Calculated properties

Zn2SiO4 (space group I-42d), N on O's site by r2SCAN with HSE06 band edges → number of singly occupied orbitals in the +1 charge state 2, number of singly occupied orbitals in the 0 charge state 1, number of singly occupied orbitals in the -1 charge state 0.00
TbH3 (space group P-3c1), (10-10) surface, ending in H over TbH2 by DFT-r2SCAN → surface relaxation Δz of the outer H atoms (relative to the slab center, outward positive) -0.26 Å
silver copper sulfide (AgCuS) (space group Pnma, #62), Mg replacing Cu, in the growth that favours it most by r2SCAN with HSE06 band edges (remark: further charges may be stable) → defect formation energy at the valence band maximum (q = +1) 0.94 eV, defect formation energy at the valence band maximum (q = -1) 3.11 eV
Ga₂InAg₃Se₆ (space group I4̄, #82), (103) facet, terminated by 2 Se, with Se and 3 Ga beneath and, on the other side, terminated by 3 Ag, with 2 Se beneath by r2SCAN+rVV10 → averaged surface energy E_surf 0.48 J/m2, directionally averaged mean tensile surface stress f 0.1 N/m
BaAs₂O₆ (space group C2/c, #15), Si replacing As, site 4e at 0 0.53 0.25 by r2SCAN with HSE06 band edges (remark: further charges may be stable) → number of singly occupied orbitals in the 0 charge state 1, number of singly occupied orbitals in the -1 charge state 0.00
Al₄BaS₇ (space group Pmn2₁, #31), (100) facet, BaS-terminated, with AlS₂ beneath, from the bulk band edges by DFT-HSE06 → conduction band minimum below the vacuum level 1.89 eV
Ga₄Sr₂Ba (space group Immm, #71), (011) facet, Ba-terminated, with Sr beneath by DFT-r2SCAN → E_vac − E_F 2.24 eV
thortveitite-type manganese(II) pyroarsenate by r2SCAN+U → ΔE_hull 0.0 meV/atom, D_calc 4.41 g/cm^3
La₃Ir₀.₆₂₅Nb₀.₃₇₅O₇ (space group Cmcm, #63), random solid solution by DFT-r2SCAN → ΔH_mix -0.6 meV/atom, regular-solution interaction parameter -0.030 eV per shared site, D_calc 7.00 g/cm^3, deviation from Vegard's law, (V − V_Vegard)/V_Vegard 0.5 %
Au₂Ti (space group I4/mmm, #139), neutral vacancy on the Ti sublattice, Ti-rich by DFT-r2SCAN → unrelaxed defect formation energy 2.23 eV, ΔM_net 1.7 μB
Cu2MgSiSe4 (space group I-42m), (105) surface, ending in Se over Cu, Si, Se and Se, from the bulk band edges by DFT-HSE06 → conduction band minimum below the vacuum level 3.66 eV
Ga₅Rh₃ (space group P1̄, #2), (001) facet, RhGa-terminated, with RhGa beneath and, on the other side, Ga-terminated, with Rh beneath by DFT-r2SCAN → averaged surface energy E_surf 1.45 J/m2, directionally averaged mean tensile surface stress f 2.0 N/m
rutile (titania), F replacing O, in the growth that favours it most by r2SCAN with HSE06 band edges (remark: further charges may be stable) → ΔH_f (E_F = E_VBM + E_g/2) -1.23 eV
In2TiO5 (space group Pnma), Nb on Ti's site by DD-RSH-CAM → (+/0) donor level above the valence band 4.51 eV, (+/0) donor level below the conduction band 0.00 eV
TeSeO₄ (space group Cc, #9), (010) facet, O-terminated, with TeO₂ beneath, from the bulk band edges by DFT-r2SCAN → conduction band minimum below the vacuum level 3.98 eV
GaAg₂BO₄ (space group I4̄, #82), H interstitial, in equilibrium with the phases into which the crystal would decompose by r2SCAN with HSE06 band edges → defect formation energy at the valence band maximum (q = +1) -0.04 eV, defect formation energy at the valence band maximum (q = 0) 2.00 eV, defect formation energy at the valence band maximum (q = -1) 4.78 eV
ordered In₀.₅Al₀.₅N (space group Pmc2₁, #26), vacancy on the Al sublattice by r2SCAN with HSE06 band edges → number of singly occupied orbitals in the +3 charge state 0.00, number of singly occupied orbitals in the +1 charge state 0.00, number of singly occupied orbitals in the 0 charge state 1, number of singly occupied orbitals in the -1 charge state 2, number of singly occupied orbitals in the -2 charge state 1, number of singly occupied orbitals in the -3 charge state 0.00
Zr₄SiC₃ (space group P6₃/mmc, #194), (101̄2) facet, terminated by a half layer of Zr, with C, Si, a half layer of Zr, ZrC, a half layer of Zr, Zr, 2 C, C, Si, Zr, a half layer of Zr and ZrC beneath by DFT-r2SCAN → scalar surface stress ½ Tr f (positive if tensile) 2.9 N/m
germania (GeO₂), neutral vacancy on the O sublattice, rutile, net charge 0 by RPA+ on r2SCAN's orbitals (remark: this method missed its lab check) → formation energy E_f for μ = ½E(isolated O₂) 5.31 eV
Zn2OS (space group I-42d), (110) surface, ending in Zn over OS by DFT-r2SCAN → surface relaxation Δz of the outer Zn atoms (relative to the slab center, outward positive) -0.41 Å
4H-silicon carbide, complex of P replacing C and the O interstitial by DFT-HSE06 → metastable (0/-) acceptor level above the valence band 0.89 eV, metastable (0/-) acceptor level below the conduction band 2.25 eV
Cu₂SrO₄ (space group I4₁/a, #88), H interstitial by r2SCAN with HSE06 band edges → (+/0) donor level above the valence band 1.68 eV, (+/0) donor level below the conduction band 0.63 eV
Bi4O7 (space group P-1) by DFT-r2SCAN → E_form -1.20 eV/atom
Hf3O3N2 (space group Cm), N vacancy, site 2a at 0.16 0 0.51 by r2SCAN with HSE06 band edges (remark: further charges may be stable) → ZPL of the conduction-band-to-defect transition (initial charge state +2) 2.31 eV, Franck-Condon shift d_FC for capture of an electron by a center of charge +2 0.68 eV, average phonon energy for electron capture in charge state +2 56 meV, lower bound on the Huang–Rhys factor S for electron capture in charge state +2 12.2, classical barrier for nonradiative electron capture in the +2 charge state 0.97 eV, luminescence band maximum for radiative capture of an electron by the defect with charge +2 1.62 eV